PBEsol gives randomly placed Si vacancies in Ti5Si3 (P63/mcm) (6.2 per 100 lattice sites, or 17% of the Si sites, begun with parallel moments) (remark: relaxed without spin) a typical spacing from one silicon atom to the closest other silicon atom of 2.93 Å, a typical nearest-neighbor distance from Si to Ti of 2.52 Å and a typical spacing from one titanium atom to the closest other titanium atom of 2.93 Å.